{"compound": "CsCuPuS3", "space_group": "Cmcm", "method": "r2SCAN+rVV10 shifted to the HSE06 gap", "α at 589 nm (direct transitions only) [per μm]": 15, "ideal solar cell efficiency for a 0.5 μm thick absorber with direct absorption only [%]": 19.2}
{"compound": "Se2F", "space_group": "P1", "method": "r2SCAN+rVV10 shifted to the HSE06 gap", "α at 589 nm (direct transitions only) [per μm]": 7.9}
{"compound": "Tl2AuBr5", "space_group": "C2/m", "method": "r2SCAN+rVV10 shifted to the HSE06 gap", "α at 589 nm (direct transitions only) [per μm]": 34}
{"compound": "Rb2RuBr2Cl4", "space_group": "I4/mmm", "method": "r2SCAN+rVV10 shifted to the HSE06 gap", "α at 589 nm (direct transitions only) [per μm]": 0.58}
{"compound": "Ca2BiIrO8", "space_group": "Cmmm", "method": "r2SCAN shifted to the HSE06 gap", "α at 589 nm (direct transitions only) [per μm]": 24}
{"compound": "LiTi2Cl6", "space_group": "C2/m", "method": "r2SCAN+U+rVV10 shifted to the HSE06 gap", "α at 589 nm (direct transitions only) [per μm]": 1.4, "ideal solar cell efficiency for a 0.5 μm thick absorber with direct absorption only [%]": 25.0}
{"compound": "Ba3CdIrO6", "space_group": "R-3c", "method": "r2SCAN shifted to the HSE06 gap", "α at 589 nm (direct transitions only) [per μm]": 6.6}
{"compound": "Cs2NaLuBi2", "space_group": "Ibam", "method": "r2SCAN+rVV10 shifted to the HSE06 gap", "α at 589 nm (direct transitions only) [per μm]": 4.8}
{"compound": "ZnV3O8", "space_group": "Cm", "method": "r2SCAN+U shifted to the HSE06 gap", "α at 589 nm (direct transitions only) [per μm]": 20}
{"compound": "CuClF10", "space_group": "P2_1/c", "method": "r2SCAN+rVV10 shifted to the HSE06 gap", "α at 589 nm (direct transitions only) [per μm]": 24}
{"compound": "TlAg2PdF8", "space_group": "Cmmm", "method": "r2SCAN shifted to the HSE06 gap", "α at 589 nm (direct transitions only) [per μm]": 27}
{"compound": "CuICl", "space_group": "P-1", "method": "r2SCAN+rVV10 shifted to the HSE06 gap", "α at 589 nm (direct transitions only) [per μm]": 32}
{"compound": "Cs2NiCrSe4", "space_group": "C2/c", "method": "r2SCAN+rVV10 shifted to the HSE06 gap", "α at 589 nm (direct transitions only) [per μm]": 12}
{"compound": "BaAg(CO3)2", "space_group": "C2/c", "method": "r2SCAN shifted to the HSE06 gap", "α at 589 nm (direct transitions only) [per μm]": 16}
{"compound": "Na4CuAuAs2", "space_group": "C2/m", "method": "r2SCAN shifted to the HSE06 gap", "α at 589 nm (direct transitions only) [per μm]": 22}
{"compound": "RbHgF", "space_group": "P4/nmm", "method": "r2SCAN+rVV10 shifted to the HSE06 gap", "α at 589 nm (direct transitions only) [per μm]": 19}
{"compound": "Sr4LaMn5O15", "space_group": "C2/m", "method": "r2SCAN+U shifted to the HSE06 gap", "α at 589 nm (direct transitions only) [per μm]": 23}
{"compound": "CuUCl6", "space_group": "C2/m", "method": "r2SCAN+rVV10 shifted to the HSE06 gap", "α at 589 nm (direct transitions only) [per μm]": 9.5}
{"compound": "Rb2MgPu2S6", "space_group": "C2/m", "method": "r2SCAN+rVV10 shifted to the HSE06 gap", "α at 589 nm (direct transitions only) [per μm]": 13}
{"compound": "BaCu2Te2Se6", "space_group": "P-1", "method": "r2SCAN+rVV10 shifted to the HSE06 gap", "α at 589 nm (direct transitions only) [per μm]": 32}
{"compound": "Li2Mn2Cl7", "space_group": "C2/m", "method": "r2SCAN+U+rVV10 shifted to the HSE06 gap", "α at 589 nm (direct transitions only) [per μm]": 14, "ideal solar cell efficiency for a 0.5 μm thick absorber with direct absorption only [%]": 30.8}
{"compound": "CsAu2As", "space_group": "Cmcm", "method": "r2SCAN+rVV10 shifted to the HSE06 gap", "α at 589 nm (direct transitions only) [per μm]": 12}
{"compound": "ordered W0.5Mo0.5SeS", "space_group": "P-6m2", "method": "r2SCAN+rVV10 shifted to the HSE06 gap", "α at 589 nm (direct transitions only) [per μm]": 6.8}
{"compound": "Sr2Te2S5", "space_group": "P-1", "method": "r2SCAN+rVV10 shifted to the HSE06 gap", "α at 589 nm (direct transitions only) [per μm]": 29}
{"compound": "Sr2PbTe3", "space_group": "Immm", "method": "r2SCAN shifted to the HSE06 gap + SOC", "α at 589 nm (direct transitions only) [per μm]": 32}
{"compound": "FePdTeO6", "space_group": "P4_2nm", "method": "r2SCAN+U shifted to the HSE06 gap", "α at 589 nm (direct transitions only) [per μm]": 50}
{"compound": "LiIn5Cl6", "space_group": "C2/m", "method": "r2SCAN+rVV10 shifted to the HSE06 gap", "α at 589 nm (direct transitions only) [per μm]": 6.6}
{"compound": "Sr2AgN", "space_group": "R3m", "method": "r2SCAN+rVV10 shifted to the HSE06 gap", "α at 589 nm (direct transitions only) [per μm]": 32}
{"compound": "SrCrIrO6", "space_group": "P312", "method": "r2SCAN shifted to the HSE06 gap", "α at 589 nm (direct transitions only) [per μm]": 44}
{"compound": "Au2SeCl2", "space_group": "P-1", "method": "r2SCAN+rVV10 shifted to the HSE06 gap", "α at 589 nm (direct transitions only) [per μm]": 53}
{"compound": "CrRe2O8", "space_group": "C2/m", "method": "r2SCAN+U+rVV10 shifted to the HSE06 gap", "α at 589 nm (direct transitions only) [per μm]": 17}
{"compound": "C34H22N2S6", "space_group": "P-1", "method": "r2SCAN+rVV10 shifted to the HSE06 gap", "α at 589 nm (direct transitions only) [per μm]": 19}